First-principles data

Crystal  Case  Functional  Remark  Equilibrium charge state over the entire bandgap of amorphous InGaZn₄O₇ [e]
interstitial-type H defect near the boundary of non-crystalline HfO₂ on non-crystalline InGaZn₄O₇  z = 1.1 Å into a-InGaZn₄O₇ (z = 0 at interface 1), nearest bonded atoms 1 O at q = +1, 1 Hf and 1 Zn at q = -1  TASK  one site in one model; shallow levels aren't counted  1